Computed values

formula & space group & case & method & remark & result \\
\hline
HfPd$_{2}$Au & No. 139 & - & r²SCAN & - & formation energy -0.77 eV per atom \\
Ta3PtN & Pmmm & - & MACE-MPA-0 (machine-learned potential) & - & volume 14.9 Å³ per atom \\
Nb$_{2}$W & No. 139 & - & HSE06 & - & volume 17.1 Å³ per atom \\
In5P4Sb & Cm & +1% uniaxial strain along [100] & r²SCAN & - & volume 27.6 Å³ per atom \\
Li$_{6}$SbO$_{5}$I & No. 216 & in the unit cell of Li$_{6}$PO$_{5}$I & r2SCAN+D3(BJ)-ATM & without LO-TO splitting & highest zone-center phonon 797 cm⁻¹ \\
InGa$_{3}$Te$_{3}$S & No. 156 & - & r2SCAN+D3(BJ) & - & lattice constant a 4.027 Å; lattice constant c 16.78 Å; density 5.205 g/cm³; mean distance to the nearest neighbour 2.567 Å; shortest distance from S to its first shell of neighbours 2.560 Å; longest distance from S to its first shell of neighbours 2.560 Å \\
SrCaLi$_{2}$HfSe$_{5}$ & No. 8 & - & PBEsol & - & volume 22.8 Å³ per atom \\
MgNb$_{2}$O$_{6}$ & No. 38 & - & vdW-DF3-opt2 & doubtful & hole mass (harmonic mean over directions) 2.651 m_e \\
K$_{2}$NaLiSSe & No. 25 & (100) biaxial strain, ε = -1% & r²SCAN & - & energy relative to the unstrained cell 0.851 meV/atom; mean in-plane stress, positive in tension -0.551 GPa \\
AuCOBr & No. 31 & in the unit cell of CuCOBr & HSE06+BSE & - & binding energy of the lowest direct exciton 0.998 eV; energy of the lowest bright exciton 2.788 eV; refractive index at 589 nm with excitons 2.429 \\
Ga$_{2}$S$_{2}$Se & No. 109 & - & vdW-DF3-opt2 & - & volume 24.5 Å³ per atom \\
CdNSe2S & P-1 & - & r²SCAN & doubtful: it includes the strain energy of another functional's geometry & formation energy 0.19 eV per atom \\
MgYCuAsP & No. 8 & - & r²SCAN & - & density 4.739 g/cm³; mean distance to the nearest neighbour 2.540 Å; lattice constant a 15.43 Å; lattice constant b 4.079 Å; lattice constant c 7.076 Å; β of the conventional cell 117.2 ° \\
CdHgSTe & R3m & - & rev-vdW-DF2 & - & volume 31.2 Å³ per atom \\
Ti$_{2}$NiAl$_{8}$ & No. 123 & - & HSE06 & - & density of states within about 0.4 eV of the Fermi level 0.364 states/eV per atom; shear modulus (Hill average) 67.78 GPa; Young's modulus (Hill average) 170.5 GPa; elastic constant C11 222.0 GPa; elastic constant C12 46.16 GPa; elastic constant C13 82.94 GPa \\
Ca$_{2}$In$_{4}$SO$_{7}$ & No. 160 & - & r2SCAN-L & - & volume 15.2 Å³ per atom \\